Computed values

According to PBE+D3(BJ), AgSn (R-3m) has a V/N of 21.3 Å3/atom.